Computed values

an O vacancy holding one H in amorphous InGaZnO4 (cooled at 270 K/ps), charge +1, with H bonded to Ga at 1.60 Å, and 2.54 Å from the nearest O | r2SCAN (remark: a learned potential made the glass; this method's wavenumbers just missed their lab check) | highest harmonic wavenumber of H: 1745 cm-1 | Bader charge of H: -0.45 e